First-principles data

Crystal  Symmetry  Case  Theory  Remark  Energy of formation [eV]
Ba2Sr2Cu  P4/mmm, #123  neutral Sr self-interstitial, vs. pure elements, 30 atoms/cell  HSE06 hybrid DFT  doubtful: it includes the strain energy of another functional's geometry  0.76
FeCo3Pt4  I4/mmm  neutral Co-on-Fe antisite, 32-atom cell, from the pure elements  r2SCAN meta-GGA  -  0.61
RbLiCl2  P4/nmm, #129  neutral Rb monovacancy, vs. pure elements, 32 atoms/cell  r²SCAN+rVV10  doubtful: it includes the strain energy of another functional's geometry  5.89
Mo2C  Pnnm, #58  neutral interstitial O, Mo-rich environment, 24 atoms per supercell  DFT (PBEsol)  -  -0.51
Sr2Pt4AlGe3  P-4m2  neutral Ge vacancy (5-fold site), 30-atom cell, from the pure elements  HSE06 hybrid DFT  doubtful: it includes the strain energy of another functional's geometry  1.68
BaLaAuTe3  Cmcm  neutral La-on-Au antisite, 36-atom cell, from the pure elements  PBEsol+D3  doubtful: it includes the strain energy of another functional's geometry  -0.04
CdHg3Zn4S8  P3m1, #156  neutral Zn monovacancy (site 4 of 4), vs. pure elements, 48 atoms/cell  DFT (PBEsol)  -  3.63
Sc3Ge4  Cmcm  neutral Ge interstitial, 42-atom cell, Ge-rich  r2SCAN meta-GGA  -  1.79
CaHf3N4  P6_3/mmc, #194  neutral Ca monovacancy, vs. pure elements, 48 atoms/cell  MS-B86bl  doubtful: it includes the strain energy of another functional's geometry  1.38
Ga7AlP7As  Cm, #8  neutral P monovacancy (site 5 of 7), vs. pure elements, 32 atoms/cell  DFT-LDA  doubtful: it includes the strain energy of another functional's geometry  3.38
HfCo4Zn8  C2/m, #12  neutral interstitial H, vs. pure elements, 26 atoms/cell  SevenNet-l3i5 (machine-learned potential)  -  -0.31
RuCo7Si8  R3, #146  neutral Si monovacancy (site 4 of 4), vs. pure elements, 32 atoms/cell  DFT (PBEsol)  -  3.14
Ba3SnS4  Pmm2, #25  neutral S on the Sn site, vs. pure elements, 32 atoms/cell  MACE-MPA-0 (machine-learned potential)  -  0.67
BaCuBi  P-6m2, #187  neutral Bi monovacancy, vs. pure elements, 24 atoms/cell  LAK  doubtful: it includes the strain energy of another functional's geometry  2.92
Na16Ba6N  Im-3m, #229  neutral interstitial H, vs. pure elements, 46 atoms/cell  r²SCAN+D4  -  -0.86
InGa6As4Sb3  P1, #1  neutral Sb on the As site (site 1 of 4), vs. pure elements, 28 atoms/cell  PET-OMat-S+D3(BJ) (machine-learned potential)  -  0.39
Ti2Ir2Co2ZnAl  P-4m2, #115  neutral Zn on the Ti site (site 1 of 2), vs. pure elements, 32 atoms/cell  DFT (PBEsol)  -  1.37
Mg4CdZn3O8  P3m1, #156  neutral Zn on the Mg site (site 4 of 4), vs. pure elements, 48 atoms/cell  HSE06 hybrid DFT  doubtful: it includes the strain energy of another functional's geometry  2.30
Ca2MnGe2  C2/m  neutral Ca vacancy (5-fold site), 30-atom cell, from the pure elements  MACE-MPA-0 (machine-learned potential)  -  2.21
Tl2PbHfSe4  C2/c, #15  neutral Hf monovacancy, vs. pure elements, 32 atoms/cell  SevenNet-l3i5 (machine-learned potential)  -  5.39
Sr3FeCu2O9  P-3, #147  neutral Sr monovacancy (site 1 of 2), vs. pure elements, 45 atoms/cell  HSE06 hybrid DFT  doubtful: it includes the strain energy of another functional's geometry  10.68
Hf8C3N3  P-1  neutral C vacancy (site 1 of 2), 28-atom cell, from the pure elements  HSE06 hybrid DFT  doubtful: it includes the strain energy of another functional's geometry  1.73
Bi2Pd  Fm-3m, #225  neutral Pd on the Bi site, Pd-rich environment, 24 atoms per supercell  SCAN  doubtful: it includes the strain energy of another functional's geometry  0.64
Zr3Ni4Si4  Immm  neutral Zr vacancy (12-fold site), 33-atom cell, from the pure elements  DFT (PBEsol)  -  4.49